* Zn2SnSiN4 [I-4]: PBE cell volume per atom 12.1 Å3/atom
* ordered Mg0.5Zn0.5Cl2, 2D sheet: HSE06 calculated energy band gap 6.04 eV
* ZrLi [P4/nmm], (100) surface, 6.0 Å film: PBEsol density of states within about 0.2 eV of the Fermi energy 1.164 states/eV per atom
* rock-salt PbSe(110), 6.6 Å thick film: SevenNet-0 (machine-learned potential) surface formation energy 0.42 J/m^2
* CoNi [R-3m], neutral Co vacancy, 32-atom cell: PBEsol density of states within about 0.4 eV of the Fermi energy 1.176 states/eV per atom, spin polarization ratio near the Fermi energy -67.75 %, net μ_spin per cell 35.74 Bohr magnetons, max. atomic spin moment ms 1.779 Bohr magnetons
* ellisite (Tl3AsS3): r2SCAN average high-frequency dielectric constant 8.236, n∞ (orientational average) 2.870
* orthorhombic Al6CuNi3Co2 [Pmm2]: PBE density of states within about 0.4 eV of the Fermi energy 0.431 states/eV per atom
* triclinic Ti3GeN4O2 [P1]: AM05 (remark: doubtful: it includes the strain energy of another functional's geometry) E_form -1.65 eV per atom
* monoclinic AlCu5(001) [P2/m], 6.3 Å thick film: PBE nearest-neighbor distance averaged over all atoms 2.566 angstrom, geometric slab thickness excluding atomic radii 4.191 angstrom, minimum nearest-neighbour distance 2.565 angstrom
* trigonal Al2CS [P3m1], Al-site Si (4-fold site), sublattice concentration 1/18: PBEsol lattice parameter along the a axis 3.430 angstrom, c-axis length 6.021 angstrom, mean nearest-neighbor distance dNN of the dopant site 1.793 angstrom, lattice volume change on a per-atom basis -0.465 %
* trigonal PbSiGe2(11-20) [P3m1], 6.3 Å thick film: PBE N(EF) 0.647 states/eV per atom
* monoclinic ordered GeSe0.5Te0.5 [P2_1/m]: rev-vdW-DF2 average layer-to-layer distance 11.71 angstrom